r2SCAN predicts that Co2Pd2Pt6Si (P4/mmm, #123) has a volume of 14.8 Å³/atom.
r2SCAN gives Cu3Re4O12 (Im-3, #204) a volume of 10.7 Å³/atom.
PBE gives Hg2Ge2B4O11 (C2, #5) a volume of 38.5 Å³/atom.
r2SCAN+rVV10 predicts that In3SeBr7 (P3m1, #156) has a volume of 29.7 Å³/atom.